Q: What does hybrid DFT (HSE06) give for Zr_Si in quartz (SiO2) in P3221 (charge -1, spin 1/2, about C2 symmetry, nucleus: O with 2 Si at 1.60 to 1.63 Å, 3.56 Å from the atom with the most spin, mean of 2 alike) (remark: a lower, rearranged state exists)?
A: The ¹⁷O HFC principal value A_ii (lowest in magnitude) is -15.7 MHz, the principal component of A(¹⁷O) with the second-largest magnitude is -15.8 MHz, the ¹⁷O A-tensor eigenvalue of largest magnitude is -18.2 MHz and the core contribution to the ¹⁷O Fermi contact term is 0.19 MHz.